Simulation summary

| Crystal | Space group | Case | Method | Remark | Result |
|---|---|---|---|---|---|
| Cr3Mn3Pt2 | P-6m2 | on the lattice of Mo3Mn3Pt2 | DFT-PBEsol | doubtful | DOS within ~0.2 eV of EF 1.101 states/eV per atom |
| ThGeSe | I4/mmm | - | DFT-r2SCAN | doubtful | DOS within ~0.2 eV of EF 0.145 states/eV per atom |
| Zr3HfCN3 | R3m | - | DFT-r2SCAN | - | DOS within ~0.2 eV of EF 0.299 states/eV per atom |
| GdScTe2 | R-3m | +0.8% uniaxial strain along [1-100] | DFT-r2SCAN | doubtful | DOS within ~0.2 eV of EF 0.664 states/eV per atom; spin polarisation in the vicinity of the Fermi level -15.06 % |
| RuCo intermetallic | R-3m | +1.8% shear, axes [11-20] and [1-100] | WC | not the ground state | DOS within ~0.2 eV of EF 1.386 states/eV per atom; ⟨vF⟩ 4.038 10⁵ m/s; spin polarisation in the vicinity of the Fermi level -5.04 %; maximum spin magnetic moment on a single atom 0.876 μ_B |
| PtLiSi | F-43m | +3% biaxial strain in the (001) plane | DFT (LDA) | - | DOS within ~0.2 eV of EF 0.436 states/eV per atom; ⟨vF⟩ 8.252 10⁵ m/s; E(ε) − E(0) 9.329 meV/atom; half-trace of the in-plane stress tensor (compression negative) 3.427 GPa |
| LaPt5 intermetallic | P6/mmm | - | DFT-r2SCAN | doubtful | DOS within ~0.2 eV of EF 0.590 states/eV per atom |
| TiRuBi intermetallic | P-62m | P = 2 GPa | DFT-PBEsol | - | DOS within ~0.2 eV of EF 0.889 states/eV per atom |
| NbSeTe | P-6m2 | - | r2SCAN+rVV10 | - | DOS within ~0.2 eV of EF 1.021 states/eV per atom |
| AuSn2 | Fm-3m | - | PW91+SOC | - | DOS within ~0.2 eV of EF 0.514 states/eV per atom |
| MgLi2Sn | Fm-3m | - | DFT-PBE | - | DOS within ~0.2 eV of EF 0.235 states/eV per atom; ⟨vF⟩ 8.007 10⁵ m/s |
| L21 InAg2Sc | - | - | WC | - | DOS within ~0.2 eV of EF 0.387 states/eV per atom; ⟨vF⟩ 6.283 10⁵ m/s |
| titanium tungsten nitride (TiWN) | P3m1 | - | rVV10 | - | DOS within ~0.2 eV of EF 0.461 states/eV per atom; ⟨vF⟩ 4.980 10⁵ m/s |
| praseodymium indium nitride (Pr3InN) | Pm-3m | - | TPSS | - | DOS within ~0.2 eV of EF 2.807 states/eV per atom; spin polarisation in the vicinity of the Fermi level 80.12 %; maximum spin magnetic moment on a single atom 2.012 μ_B |
| In2NSb | Cm | ε_[100] = -2.4%, uniaxial | DFT-PBE | doubtful: the average over energy may be far from the value at the Fermi level itself, and can even change the other way | DOS within ~0.2 eV of EF 0.169 states/eV per atom |
| LiAuSn2 intermetallic | P-3m1 | ε_[0001] = -1.5%, uniaxial | TPSS | - | DOS within ~0.2 eV of EF 0.351 states/eV per atom; ⟨vF⟩ 9.841 10⁵ m/s; longitudinal stress in uniaxial tension (+) or compression (−) -0.854 GPa |